DFT results

formula  space group  functional  magnetic moment [μB/atom]
Zr3InN  Pm-3m  GGA-PBEsol  0.0
RbAsF4  C2/c  r²SCAN  0.0
MgLiCl3  R3  r²SCAN+rVV10  0.0
SnBiTe  P3m1  r²SCAN+rVV10  0.0
Y2K2As2O  I4/mmm  r²SCAN  0.0
CsGeAs3O6  R3m  r²SCAN  0.0
Ac7Na3Cs4O14  R3m  r²SCAN  0.0
Ba2(NO2)(OH)3  Amm2  HSE06+D3  0.0
Zr2N2Se  P63/mmc  r²SCAN+rVV10  0.0
VScB4  Pmmm  r²SCAN  0.0
PbSr2O3  C2  r²SCAN+rVV10  0.0
CdCu2La2  P4/mbm  r²SCAN  0.0
Na9H4F5  Pmmn  HSE06+D3  0.0
HgHfF6  I4/m  r²SCAN  0.0
AlLi3Br6  R3  r²SCAN+rVV10  0.0
IrTlBr6  R-3m  rev-vdW-DF2  0.0